single oxygen atom substituted into the niobium lattice 2.2 Å beneath the (110) face, O relaxes off the site by rev-vdW-DF2 (remark: this method missed its lab check on pure metals; metastable, as a structure with a displaced host atom lies lower) -> substitutional formation energy E_f (μ_O from gaseous H2O minus H2, μ_Nb from bulk solid Nb) 0.54 eV, seg. energy (ref. like site at depth 4.6 Å, negative favors this site) 0.29 eV
single aluminum atom substituted into the copper lattice 3.6 Å beneath the (100) face by RPBE on rescaled rev-vdW-DF2 geometries (remark: the same calculation in rev-vdW-DF2 missed its lab check on pure metals) -> substitution energy of Al for Cu relative to bulk Al and bulk Cu -0.69 eV, seg. energy (ref. like site at depth 5.4 Å, negative favors this site) 0.00 eV
Si_Co in CoAl(110) (Al/Co-terminated, site depth 4.1 Å) by RPBE on rescaled rev-vdW-DF2 geometries (remark: the same calculation in rev-vdW-DF2 missed its lab check on pure metals) -> E_sub (Si from Si(s), Co to FM Co(s)) 2.07 eV
B substituting for one Si atom at a depth of 3.0 Å in Si-terminated NiSi2(111) by RPBE on rescaled rev-vdW-DF2 geometries (remark: the same calculation in rev-vdW-DF2 missed its lab check on pure metals) -> formation energy of substitutional B at the Si site relative to BH3(g) − 3/2 H2(g) and Si(s) 0.74 eV, seg. energy (ref. like site at depth 4.6 Å, negative favors this site) 0.01 eV
one platinum atom incorporated on the molybdenum sublattice of tetragonal MoSi2 at 1.1 Å below the silicon-terminated (112) face by BEEF-vdW on rescaled rev-vdW-DF2 geometries (remark: the same calculation in rev-vdW-DF2 missed its lab check on pure metals) -> substitution energy of Pt for Mo relative to bulk Pt and bulk Mo 0.44 eV, seg. energy (ref. like site at depth 5.0 Å, negative favors this site) -0.99 eV
RuAl(100) slab with one Br atom substituted at the Ru site 4.3 Å below its Al-terminated surface by BEEF-vdW on rescaled rev-vdW-DF2 geometries (remark: the same calculation in rev-vdW-DF2 missed its lab check on pure metals) -> substitution energy of Br for Ru (Br referenced to gas-phase HBr minus ½ H2, Ru to solid Ru) 3.85 eV
single phosphorus atom substituted into the molybdenum lattice 3.0 Å beneath the (100) face by r²SCAN+rVV10 on rescaled rev-vdW-DF2 geometries (remark: the same calculation in rev-vdW-DF2 missed its lab check on pure metals) -> formation energy of substitutional P at the Mo site relative to PH3(g) − 3/2 H2(g) and Mo(s) -0.17 eV, seg. energy (ref. like site at depth 4.6 Å, negative favors this site) -0.51 eV
substitutional Cu at a lattice site 2.3 Å below the stepped Ru(10-15) surface by rev-vdW-DF2 (remark: this method missed its lab check on pure metals) -> substitution energy of Cu for Ru relative to bulk Cu and bulk Ru 0.74 eV, seg. energy (ref. like site at depth 3.9 Å, negative favors this site) -0.10 eV
I in place of one Si atom 3.0 Å below the Co/Si-terminated CoSi(100) surface by rev-vdW-DF2 (remark: this method missed its lab check on pure metals; the clean slab may be magnetic) -> substitution energy of I for Si (I referenced to gas-phase HI minus ½ H2, Si to solid Si) 4.79 eV
Ni substituting for one Si atom at a depth of 1.9 Å in Si-terminated TaSi2(10-12) by r²SCAN+rVV10 on rescaled rev-vdW-DF2 geometries (remark: the same calculation in rev-vdW-DF2 missed its lab check on pure metals) -> energy change on replacing one Si with Ni (solid Si and ferromagnetic solid Ni reservoirs) 0.96 eV, seg. energy (ref. like site at depth 4.2 Å, negative favors this site) -0.19 eV
Nb_Sc in Al3Sc(111) (Al/Sc-terminated, site depth 2.6 Å) by BEEF-vdW on rescaled rev-vdW-DF2 geometries (remark: the same calculation in rev-vdW-DF2 missed its lab check on pure metals) -> substitution energy of Nb for Sc relative to bulk Nb and bulk Sc 0.28 eV, seg. energy (ref. like site at depth 4.9 Å, negative favors this site) -0.18 eV
Si-substituted Rh(110) (one host atom replaced in the top layer) by BEEF-vdW on rescaled rev-vdW-DF2 geometries (remark: the same calculation in rev-vdW-DF2 missed its lab check on pure metals) -> substitution energy of Si for Rh relative to bulk Si and bulk Rh -2.07 eV, seg. energy (ref. like site at depth 5.2 Å, negative favors this site) -0.72 eV
single tin atom substituted into the tantalum lattice 4.6 Å beneath the (110) face by rev-vdW-DF2 (remark: this method missed its lab check on pure metals) -> impurity formation energy E_form for Sn in place of Ta, relative to the elemental solids α-Sn and Ta -0.17 eV
sodium in place of an tantalum atom in amorphous Ta36Si14N50, mean over sites by r²SCAN (remark: not checked against measurements; a learned potential made the glass; only 1 site gave a value) -> substitutional energy with respect to bulk sodium and bulk tantalum 0.89 eV
Cu in place of one Co atom 0.7 Å below the Si-terminated CoSi2(111) surface by BEEF-vdW on rescaled rev-vdW-DF2 geometries (remark: the same calculation in rev-vdW-DF2 missed its lab check on pure metals; the thin clean slab is slightly more stable with its upper planes slid) -> E_sub (Cu from Cu(s), Co to FM Co(s)) 0.94 eV, seg. energy (ref. like site at depth 3.8 Å, negative favors this site) -0.50 eV
substitutional Ge on one Al site 4.7 Å below the Al-terminated θ-CuAl2(001) surface by BEEF-vdW on rescaled rev-vdW-DF2 geometries (remark: the same calculation in rev-vdW-DF2 missed its lab check on pure metals; not fully relaxed; run without spin, though it may be magnetic) -> substitution energy of Ge for Al relative to bulk Ge and bulk Al 0.53 eV
Ni in place of one W atom in the top plane of the W(110) surface by BEEF-vdW on rescaled rev-vdW-DF2 geometries (remark: the same calculation in rev-vdW-DF2 missed its lab check on pure metals) -> energy change on replacing one W with Ni (solid W and ferromagnetic solid Ni reservoirs) 0.01 eV, seg. energy (ref. like site at depth 4.4 Å, negative favors this site) -1.08 eV
O substituting for one Si atom at a depth of 0.4 Å in Si-terminated NbSi2(10-12), O relaxes off the site by r²SCAN+rVV10 on rescaled rev-vdW-DF2 geometries (remark: the same calculation in rev-vdW-DF2 missed its lab check on pure metals) -> substitutional formation energy E_f (μ_O from gaseous H2O minus H2, μ_Si from bulk solid Si) -0.58 eV, seg. energy (ref. like site at depth 4.1 Å, negative favors this site) -3.24 eV
Sb in place of one Ni atom 0.5 Å below the Ni/Si-terminated NiSi(111) surface, axes b < a < c by RPBE on rescaled rev-vdW-DF2 geometries (remark: the same calculation in rev-vdW-DF2 missed its lab check on pure metals; a host atom moved far off its site; metastable, as the impurity lies lower away from the site) -> formation energy of substitutional Sb on the Ni site relative to SbH3(g) − 3/2 H2(g) and ferromagnetic Ni(s) -0.13 eV
substitutional N at the Ti site 4.7 Å below the Si-terminated C54-TiSi2(111) surface, axes a < b < c, N relaxes off the site by RPBE on rescaled rev-vdW-DF2 geometries (remark: the same calculation in rev-vdW-DF2 missed its lab check on pure metals; the clean surface is partly reconstructed) -> formation energy of substitutional N at the Ti site relative to NH3(g) − 3/2 H2(g) and Ti(s) 4.64 eV
S in place of one Ir atom in the top plane of the stepped Ir(211) surface, S relaxes off the site by r²SCAN+rVV10 on rescaled rev-vdW-DF2 geometries (remark: the same calculation in rev-vdW-DF2 missed its lab check on pure metals) -> substitutional formation energy E_f (μ_S from gaseous H2S minus H2, μ_Ir from bulk solid Ir) -1.82 eV, seg. energy (ref. like site at depth 4.6 Å, negative favors this site) -4.53 eV
Si/Ti-terminated Ti5Si3(0001) with one Si atom 2.6 Å below the surface replaced by B by BEEF-vdW on rescaled rev-vdW-DF2 geometries (remark: the same calculation in rev-vdW-DF2 missed its lab check on pure metals) -> formation energy of substitutional B at the Si site relative to BH3(g) − 3/2 H2(g) and Si(s) 0.29 eV, seg. energy (ref. like site at depth 5.1 Å, negative favors this site) -0.03 eV
Si in place of one W atom 3.1 Å below the Si-terminated tetragonal WSi2(112) surface, Si relaxes off the site by RPBE on rescaled rev-vdW-DF2 geometries (remark: the same calculation in rev-vdW-DF2 missed its lab check on pure metals; a host atom moved far off its site) -> substitution energy of Si for W relative to bulk Si and bulk W 2.87 eV, seg. energy (ref. like site at depth 5.1 Å, negative favors this site) -0.61 eV
single B-for-Si substitution 3.5 Å beneath the terminating Ni layer of δ-Ni2Si(100), axes b < a < c by rev-vdW-DF2 (remark: this method missed its lab check on pure metals; the clean slab may be magnetic) -> formation energy of substitutional B at the Si site relative to BH3(g) − 3/2 H2(g) and Si(s) 0.16 eV